Computed values

With r²SCAN+rVV10, we obtain for Co2NiIr2Al5 (P-1, triclinic) (remark: doubtful: it includes the strain energy of another functional's geometry) a formation energy of -0.7 eV per atom.
With GGA-PBEsol, we obtain for CaPbTe2 (P4/mmm, tetragonal) a formation energy of -1.0 eV per atom.
Calculations on FeGeAl (I4mm) with r²SCAN yield a formation energy of 0.0 eV per atom.
With r²SCAN, we obtain for AuGaCl4 (I-4, tetragonal) a formation energy of -0.9 eV per atom.
Calculations on TaCr2C2 (R-3m) with GGA-PBEsol yield a formation energy of -0.2 eV per atom.
With LDA, we obtain for Al2B3N3As2 (R3m, rhombohedral) (remark: doubtful: it includes the strain energy of another functional's geometry) a formation energy of -0.6 eV per atom.
With SevenNet-0+D3(BJ) (machine-learned potential), we obtain for Ba2CaS3 (P-3m1, trigonal) a formation energy of -2.2 eV per atom.
With r²SCAN+rVV10, we obtain for PbZnO2 (P4mm, tetragonal) a formation energy of -1.3 eV per atom.
With r²SCAN-L, we obtain for Cu2SiSe3 (P21/c) (remark: doubtful: it includes the strain energy of another functional's geometry) a formation energy of -0.3 eV per atom.
With r²SCAN, we obtain for BaCuSnF6 (C2) a formation energy of -2.7 eV per atom.
With LDA, we obtain for Cd2ZnO3 (P-3m1, trigonal) (remark: doubtful: it includes the strain energy of another functional's geometry) a formation energy of -1.2 eV per atom.
With AM05, we obtain for Cr2Co5Ni (I4/mmm, tetragonal) (remark: doubtful: it includes the strain energy of another functional's geometry) a formation energy of 0.2 eV per atom.
Calculations on Ca2TeSO8 (P-4m2, tetragonal) with SevenNet-l3i5 (machine-learned potential) yield a formation energy of -1.8 eV per atom.
With AM05, we obtain for Hf2Pd3Au4 (C2/m, monoclinic) (remark: doubtful: it includes the strain energy of another functional's geometry) a formation energy of -0.6 eV per atom.
Calculations on MgAuCl3 (R-3, rhombohedral) with HSE yield a formation energy of -1.2 eV per atom.
With AM05, we obtain for LaHfP2 (R-3m, rhombohedral) a formation energy of -1.4 eV per atom.
With MACE-MPA-0 (machine-learned potential), we obtain for Ge3Se4 (Pbam, orthorhombic) a formation energy of -0.2 eV per atom.
Calculations on zinc polonide (ZnPo) (F-43m, cubic) with r²SCAN yield a formation energy of -0.3 eV per atom.
With GGA-PBEsol, we obtain for Co3Si2 (R-3m, rhombohedral) a formation energy of -0.5 eV per atom.
Calculations on ZrSe5 (Cmcm, orthorhombic) with LDA (remark: doubtful: it includes the strain energy of another functional's geometry) yield a formation energy of -0.7 eV per atom.
With PET-MAD-S 1.6+D3(BJ) (machine-learned potential), we obtain for SiF4 (C2/c) a formation energy of -3.4 eV per atom.
With PET-OMat-S (machine-learned potential), we obtain for Rh3AgCu4 (P2/m, monoclinic) a formation energy of 0.1 eV per atom.
Calculations on BaCaZn2 (R3m, rhombohedral) with HSE yield a formation energy of -0.2 eV per atom.
With r²SCAN, we obtain for CeNF (R-3m, rhombohedral) a formation energy of -2.8 eV per atom.